Simulation summary

indium gallium nitride InGa₅N₆ (space group Cm) by GGA-PBE → lattice constant a 12.10 angstrom, cell parameter along the b axis 3.273 angstrom, c-axis lattice parameter 7.812 angstrom
ordered Cd₀.₇₅Zn₀.₂₅Te (space group P-43m), v_Te× center, 32-atom cell, from the pure elements by r2SCAN meta-GGA → defect formation enthalpy ΔH_f 2.74 eV
Nb₃S₂Te₆W, 2D slab by SevenNet-0 (machine-learned potential) → E_f -0.60 eV/atom
TaNbS2F4 (space group P4/mmm), neutral Nb-on-Ta antisite, 32-atom cell by GGA-PBEsol → average displacement of first-nearest-neighbor atoms away from the defect site 0.025 angstrom, maximum host-atom displacement 0.030 angstrom